DFT results

Within r2SCAN meta-GGA, InThNSe2 [P21/m] is found to have a V/N of 23.1 Å³ per atom.
Within r2SCAN meta-GGA, Rb₂OsO₄ [Cmc2₁] is found to have a site magnetic moment (max.) of 0.64 Bohr magnetons, a volume magnetization μ0M of 0.00 T and an energetic preference for ferromagnetism over the lowest-lying alternative ordering of -121 meV per magnetic atom.
LiBePO₄ [Pna2₁] was studied in G0W0@r2SCAN, where its minimum direct band gap Eg (G0W0 on r2SCAN) equals 10.26 eV and its minimum direct gap minus fundamental gap from G0W0 on top of r2SCAN equals 0.08 eV.
BaZn(BO₃)F [P6̄] was studied in r2SCAN meta-GGA, where its magnetic moment per atom equals 0.00 μB/atom.
hcp Cd was studied in r2SCAN meta-GGA, where its magnetic moment per atom equals 0.00 μB/atom.
Cr5O8 [P-1] was studied in r2SCAN meta-GGA, where its site magnetic moment (max.) equals 2.26 Bohr magnetons.
OsWO₂Cl₆ [Pc] was studied in r2SCAN+rVV10, where its formation energy per atom equals -1.14 eV/atom.
Within r2SCAN meta-GGA, CsCu₃Se₂ [C2/m] is found to have a computed Eg^dir of 0.54 eV.
KBa₂InS₄ [Ama2] was studied in r2SCAN meta-GGA, where its magnetic moment per atom equals 0.00 μB/atom.
Within r2SCAN meta-GGA, Co6AlB6 [Cmmm] is found to have a formation energy per atom of -0.26 eV/atom.
Within r2SCAN meta-GGA, NaMgCoH₄ [I4mm] (no spin) is found to have a density of 2.91 g/cm3, a cohesive energy per atom of 2.55 eV/atom and a DOS(EF) of 0.233 per eV per atom.
KOsO4Cl [F-43m] was studied in an optimally tuned hybrid (PBE-based), where its tuned fraction of short-range exact exchange equals 45.6 % and its quadratic spread of the Wannier function used to tune the functional equals 2.60 Å².
Cs₂NaPdCl₆ [I4/mmm] was studied in r2SCAN+rVV10, where its V/N equals 27.2 Å³ per atom.
ZnBe₂O₃ [Cmc2₁] was studied in r2SCANh, where its magnetic moment per atom equals 0.00 μB/atom.
Within DFT (PBE), V5Si3B [P63/mcm] is found to have a bulk modulus B0 of 203 GPa.
B2 CoGa [Pm3̄m] was studied in r2SCAN meta-GGA, where its shear elastic modulus equals 93 GPa and its Young modulus equals 238 GPa.
Within r2SCAN+rVV10, Cs₂PdI₄ [P4/mmm] is found to have a magnetic moment per atom of 0.00 μB/atom.
Within r2SCAN meta-GGA, ReFe₄Co [P3] is found to have a density of 10.68 g/cm3, an energy above the convex hull of competing phases of 309 meV atom⁻¹, a cohesive energy per atom of 4.94 eV/atom and a DOS(EF) of 0.81 per eV per atom.
TaSCl [P31m] was studied in r2SCAN+rVV10, where its formation energy per atom equals -1.29 eV/atom.
NaAlS₂ [P3̄m1] was studied in r2SCAN+rVV10, where its computed energy band gap equals 3.22 eV.
Gd₂FeTe₄ [Fd3̄m] was studied in r2SCAN meta-GGA, where its V/N equals 34.1 Å³ per atom.
Tl₂MoO₄ [P3̄m1] was studied in DFT (PBE), where its magnetic moment per atom equals 0.00 μB/atom.
Within DFT (PBE), KReCl₆ [P4₂/m] is found to have a density of 2.98 g/cm3, an energy above the convex hull of competing phases of 27 meV atom⁻¹, a cohesive energy per atom of 3.15 eV/atom and a DOS(EF) of 0.74 per eV per atom.
Within r2SCAN meta-GGA, Y₄Rh₇Ge₆ [Im3̄m] is found to have a formation energy per atom of -1.00 eV/atom.
Li₉Mg₇N₈ [F4̄3m] was studied in r2SCAN meta-GGA (remark: the magnetic order is undecided), where its magnetic moment per atom equals 0.04 μB/atom.
Within HSE06 hybrid DFT, Sr₄Hf₃O₁₀ [I4/mmm] is found to have a computed energy band gap of 5.29 eV.
Mn3Co6Ga2Ge6 [R-3m] was studied in r2SCAN meta-GGA, where its site magnetic moment (max.) equals 2.91 Bohr magnetons, its volume magnetization μ0M equals 0.00 T, its magnitude of the spin polarisation P at the Fermi energy equals 0.0 % and its energetic preference for ferromagnetism over the lowest-lying alternative ordering equals -85 meV per magnetic atom.
Within r2SCAN+rVV10, FeVOF₆ [P2₁] is found to have a site magnetic moment (max.) of 3.98 Bohr magnetons, a volume magnetization μ0M of 0.00 T and an energetic preference for ferromagnetism over the lowest-lying alternative ordering of -150 meV per magnetic atom.
Within r2SCAN meta-GGA, MnFeCoP [F4̄3m] is found to have a V/N of 10.6 Å³ per atom.
PtGeTe₂Br₂ [P3m1] was studied in HSE06 hybrid DFT, where its computed Eg^dir equals 1.17 eV.
monoclinic AlNbO₄ was studied in HSE06 hybrid DFT, where its computed energy band gap equals 5.22 eV.
Within r2SCAN meta-GGA, Co₂NbMoO₈ [P1] is found to have a formation energy per atom of -1.99 eV/atom.